Computed values

formula	method	modulus of elasticity in shear [GPa]	Young's modulus of elasticity [GPa]
C14 Laves phase Cr2Ti	r²SCAN	74	200